First-principles data

Ti5NbSi6 [#71], neutral N_i center, 24-site supercell
functional: GGA-PBEsol
N(E) within ~0.4 eV of E_F: 0.573 states/eV per atom